Computed values

When CH$_{3}$CH$_{2}$CH$_{2}$CH adsorbed on the W (110) facet is calculated with rev-vdW-DF2, the minimum adsorbate–surface C–W distance is 2.16 Å, the minimum adsorbate–surface H–W distance is 1.97 Å, the longest C-H bond length in the adsorbate is 1.20 Å and the length of the longest C-C bond within the adsorbed species is 1.53 Å.